Computed values

[r²SCAN] V2Al (I4/mcm): total magnetic moment per atom = 0.34 Bohr magnetons per atom
[PBEsol+U+D3(BJ)] NpSO5, atomically thin sheet: total magnetic moment per atom = 0.14 Bohr magnetons per atom
[r²SCAN+rVV10] CoCuBi (F-43m): total magnetic moment per atom = 0.56 Bohr magnetons per atom
[HSE] Ni5Co2Sn (I4/mmm): total magnetic moment per atom = 0.81 Bohr magnetons per atom
[WC] Rb2KRuF6 (Fm-3m): total magnetic moment per atom = 0.10 Bohr magnetons per atom
[r²SCAN] CoCu3Ni4 (P4/mmm), on the lattice of CoPt3Ni4: total magnetic moment per atom = 0.51 Bohr magnetons per atom
[GGA-PBEsol] MnFe8Co2Ni (Pmm2), in the unit cell of MnFe8Pt2Ni (remark: doubtful): total magnetic moment per atom = 1.56 Bohr magnetons per atom
[mBEEF] HfCo6Sn (P4/mmm): total magnetic moment per atom = 1.02 Bohr magnetons per atom
[r²SCAN] Co5Pb (Cmmm), FM (remark: doubtful: it relaxed to a cell whose proportions differ from the given one's by over 8%): total magnetic moment per atom = 1.51 Bohr magnetons per atom
[DFT-LDA] WCr2PtP (P4/mmm): total magnetic moment per atom = 0.00 Bohr magnetons per atom
[rMS-RPBEl] PdNi2 (P-3m1), +1.5% (0001) biaxial strain: total magnetic moment per atom = 0.61 Bohr magnetons per atom
[BEEF-vdW] Cd2FeHgTe4 (Pmm2), under uniaxial strain of +2.25% in the [010] direction: total magnetic moment per atom = 0.01 Bohr magnetons per atom
[HSE] TaCo2 (Fd-3m), external pressure of 3 GPa: total magnetic moment per atom = 0.70 Bohr magnetons per atom
[GGA-PBEsol] Mg2MnGa3 (R-3m): total magnetic moment per atom = 0.00 Bohr magnetons per atom
[GGA-PBEsol] TiNiAl (P6_3/mmc), in the unit cell of TiPdAl: total magnetic moment per atom = 0.00 Bohr magnetons per atom
[GGA-PBEsol] Co3Al2Se6 (R3), parallel (FM) spin order: total magnetic moment per atom = 0.41 Bohr magnetons per atom